Calculated properties

Ca on Al's site next to Ca on Al's site in wurtzite AlN (space group P63mc) (charge 0, spin 1, about C1 symmetry, nucleus: Al with 4 N at 1.85 to 1.95 Å, 4.93 Å from the atom with the most spin) was studied in hybrid DFT (HSE06) (remark: the isotropic part lacks core polarization), where its isotropic ²⁷Al HFCC equals -10.2 MHz and its axial part b of the aluminum-27 hyperfine interaction (A∥ = A_iso + 2b) equals 0.46 MHz. Within PBEsol on HSE06 geometries, a chlorine-for-oxygen substitution adjacent to a zirconium-for-aluminum substitution in α-aluminum(III) oxide (space group R-3c, no. 167) (charge +1, spin 1/2, about C1 symmetry, nucleus: Al with 6 O at 1.84 to 2.00 Å, 3.46 Å from the atom with the most spin) (remark: the isotropic part lacks core polarization) is found to have an isotropic ²⁷Al HFCC of 26.6 MHz and an axial part b of the aluminum-27 hyperfine interaction (A∥ = A_iso + 2b) of 1.51 MHz.